First-principles data

monoclinic (P21/c) ZrO2 with Al on 6.25% of the cation sites and V on 6.25% of the cation sites, stress-free, one quasi-random Zr28Al2V2O64 cell by r2SCAN+rVV10 -> mean static permittivity (at fixed strain) 21.6, lowest principal static permittivity (at fixed strain) 16.6, middle principal static permittivity (at fixed strain) 23.4, highest principal static permittivity (at fixed strain) 24.8
O-deficient, Nd-doped monoclinic Hf0.5Zr0.5O2 (P21/c), 18.8% of cation sites holding Nd and 4.69% of O sites empty for charge neutrality, cell and ions relaxed to zero stress, single Hf13Zr13Nd6O61 SQS cell by LDA (remark: a more distorted form of the stress-free monoclinic phase is lower) -> mean static permittivity (at fixed strain) 18.5, lowest principal static permittivity (at fixed strain) 16.4, middle principal static permittivity (at fixed strain) 19.0, highest principal static permittivity (at fixed strain) 20.1
tetragonal P42/nmc ZrO2 with Zn substituting 6.25% of the cation sites and charge-compensating vacancies on 3.12% of the O sites, cell and ions relaxed to zero stress, single Zr30Zn2O62 SQS cell by r2SCAN+rVV10 (remark: this method missed its lab check) -> mean static permittivity (at fixed strain) 40.4, lowest principal static permittivity (at fixed strain) 20.4, middle principal static permittivity (at fixed strain) 48.6, highest principal static permittivity (at fixed strain) 52.1
CaHfO3 (perovskite), epitaxial (001) film at -2% misfit strain, P21/m symmetry, apc ≤ bpc, single-domain state at 0 K, strain held fixed by LDA (remark: not checked against measurements) -> mean static permittivity 26.7, static permittivity normal to the film 28.2, static permittivity along a 19.2, static permittivity along b 32.6, static permittivity along c 28.2